Simulation summary

When a nanosheet of PbI2 (P63mc, No. 186) (2 layers) is calculated with RPBE+D3, the valence band maximum below the vacuum level is 5.9 eV.

We ran PBE+SOC on a (100) film of SrSnP (about 9 Å thick (on the ordered crystal's own axes)) and found that its vacuum work function is 3.0 eV.

When the (001) facet of WGe2 (I4/mmm, No. 139) (16.4 Å film) is calculated with WC, the vacuum work function is 4.6 eV.

We ran BLYP on a nanosheet of ordered HfSe0.75S1.25 (Cm, No. 8) (2 layers) (remark: doubtful) and found that its CBM depth below vacuum is 4.9 eV.

When ordered Al0.25In0.75 (Pm-3m, No. 221) is calculated with GGA-PBEsol (remark: doubtful: it includes the strain energy of another functional's geometry), the enthalpy of formation is 0.1 eV/atom.

When beta-NaS is calculated with PW91, the theoretical minimum direct energy gap is 1.299 eV.

When a Cl substitutional on Te (ClTe) (site 2 of 2) in In4Te3 (R-3m, No. 166) (16.7% Cl) is calculated with r²SCAN+SOC, the DOS within ~0.4 eV of EF is 0.339 states/eV per atom.

We ran r²SCAN on an Al substitutional on Sn (AlSn) in CdSnAs2 (R-3m, No. 166) (1 in 7) and found that its DOS within ~0.4 eV of EF is 0.478 states/eV per atom.

When NaCl is calculated with HSE06@PBE, the theoretical VBM–CBM gap is 6.5 eV. Experimentally, it has a band gap of 9.0 eV (approximate, optical absorption).

When the (010) surface of HfTiSi4 (Amm2) (5.4 Å film) is calculated with GGA-PBE, the specific surface energy is 2.0 J/m2.

We ran GGA-PBE on the (101) surface of MoNi (P4/mmm) (10.7 Å film) and found that its DOS within ~0.2 eV of EF is 1.002 states/eV per atom.

We ran MACE-MPA-0 (machine-learned potential) on Hg3Mg3SeS5 (P31m, No. 157) and found that its average volume per atom is 26 Å³/atom.

When the (11-20) facet of Sc2InAlN4 (P3m1, No. 156) (8.7 Å film) is calculated with GGA-PBE, the specific surface energy is 1.3 J/m2.

When a Bi substitutional on Te (BiTe) in Sb2Se2Te (R-3m, No. 166) (1 in 7) is calculated with PBE+D3(BJ), the a is 4.106 Å, the unit-cell parameter c is 28.53 Å, the mean dopant–neighbour distance over the 6 closest atoms is 3.113 Å and the relative change in mean atomic volume is -0.388 %.

We ran HSE06@PBE on the (010) facet of Al5InP3As3 (Cm, No. 8) (6.0 Å film) and found that its theoretical VBM–CBM gap is 1.0 eV.

When the (11-20) facet of Mg (R-3m, No. 166) (9.6 Å film) is calculated with GGA-PBE, the DOS within ~0.2 eV of EF is 0.516 states/eV per atom.